First-principles data

formula & symmetry & system & functional & remark & CBM depth below vacuum [eV] \\
\hline
HfWSi2C4 (11-20) surface & P3m1, trigonal & thickness t = 8.0 Å & r²SCAN & - & 3.89 \\
SrCuSF & P4/nmm & (100) surface, 5.8 Å film & SG4 & - & 2.38 \\
thortveitite-type manganese pyroarsenate (110) surface & - & thickness t = 10.4 Å & HLE17 & not the ground state & 5.49 \\
SrP2 (001) surface & P2_1/c, monoclinic & thickness t = 5.9 Å & vdW-DF3-opt2 & - & 3.39 \\
ordered LiBr0.5I0.5 (010) surface & Cm, monoclinic & thickness t = 10.8 Å & HISS & - & 1.76 \\
MoReS4 & Cm, monoclinic & sheet, 1-layer & rVV10 & - & 4.54 \\
Cu3Nb2O8 (001) surface & P-1, triclinic & thickness t = 17.3 Å & r²SCAN & not the ground state & 6.76 \\
RbBrF2 (11-20) surface & R-3m, rhombohedral & thickness t = 9.1 Å & r2SCAN+D3(BJ) & - & 3.01 \\
NaAlSe2 & I-42d & (110) surface, 4.7 Å film & revTPSS & - & 2.56 \\
CdZnSeTe (010) surface & Cc, monoclinic & thickness t = 17.2 Å & HSE06 & - & 3.86 \\
In2GaTeSe2 & Cm, monoclinic & sheet, 1-layer & rVV10 & doubtful & 4.45 \\
In2Al2P3As (11-20) surface & P3m1, trigonal & thickness t = 8.1 Å & PBEsol & - & 3.80 \\
TiRuO3 (010) surface & P2_1/m, monoclinic & thickness t = 11.0 Å & PBEsol & - & 4.11 \\
RbSrCl3 (001) surface & Pnma, orthorhombic & thickness t = 7.6 Å & SOGGA & - & 2.00 \\
Mn2HfWO8 (010) surface & Cmmm, orthorhombic & thickness t = 7.0 Å & HSEsol & not the ground state & 5.00 \\
ordered Hg0.5Zn0.5S (010) surface & Pmc2_1, orthorhombic & thickness t = 20.7 Å & PBEsol & - & 4.82 \\
BaGaSnH & P3m1 & (11-20) surface, 9.0 Å film & r²SCAN & - & 3.25 \\
Fr2AgAuCl6 & I4/mmm & (100) surface, 10.9 Å film & HSE06 & - & 4.71 \\
tetragonal yttrium oxychloride (100) surface & P4/nmm, tetragonal & thickness t = 9.7 Å & LDA & - & 2.02 \\
In6Ga2TeSe7 & Cm & sheet, 1 layer & r2SCAN+D4+SOC & doubtful & 4.05 \\
CaAlSiH (11-20) surface & P3m1, trigonal & thickness t = 10.3 Å & PBEsol & - & 3.92 \\
ordered CdS0.5Te0.5 (100) surface & Pmn2_1, orthorhombic & thickness t = 13.1 Å & r²SCAN & - & 4.08 \\
CuBSSe & Cc & (010) surface, 3.6 Å film & PBEsol & - & 3.91 \\
Bi2SSe2 & Pnma & (100) surface, 11.5 Å film & r2SCAN+D3(BJ)+SOC & - & 4.63 \\
ordered Ba0.5Sr0.5O (11-20) surface & P-6m2, hexagonal & thickness t = 3.6 Å & r²SCAN & - & 0.74 \\
Rb2NaMnO4 (010) surface & P2_1/m, monoclinic & thickness t = 14.9 Å & HSE06 & - & 1.99 \\
HfSHBr & R3m, rhombohedral & sheet, 2 layers thick & HSE06+D3 & doubtful & 5.49 \\
LiCN & Pnma & (110) surface, 10.1 Å film & PBEsol+D3 & - & 1.97 \\
CsKCd2Sb2 (11-20) surface & P-3m1, trigonal & thickness t = 9.6 Å & HSE06 & - & 2.61 \\
LiMgBN2 (100) surface & I-4m2, tetragonal & thickness t = 3.8 Å & rMS-RPBEl & - & 1.69 \\
Ba3ZnN2O (110) surface & P4/mmm, tetragonal & thickness t = 14.4 Å & LDA & - & 2.47 \\
thorium disulfide (ThS2) & Fm-3m, cubic & (311) surface, thickness t = 11.9 Å & r2SCAN+rVV10 & - & 3.19 \\